## 4H-SiC (space group P63mc, #186), input structure: variant 2 in space group P63mc
non-SCC DFTB (tight binding) results
remark: doubtful: it includes the strain energy of another functional's geometry
relative energy vs. the P3m1 polymorph: -731.3 meV atom⁻¹